ScInGaAlAs<sub>4</sub> (Pm, No. 6) was studied in LAK, where its theoretical band gap equals 1.25 eV.